Simulation summary

Formula  Symmetry  System  Functional  Result
Rh1 Ru3  No. 221  -  PBE+D3(BJ)  average DOS within approximately ±0.2 eV of the Fermi level 0.967 states/eV per atom; Fermi velocity averaged over the Fermi surface 6.200 10⁵ m/s
VSnS4  P-3m1  +1% uniaxial strain along [1-100]  rev-vdW-DF2  average DOS within approximately ±0.2 eV of the Fermi level 0.336 states/eV per atom; spin polarization near the Fermi level 88.58 %; maximum site-projected spin moment 1.098 μ_B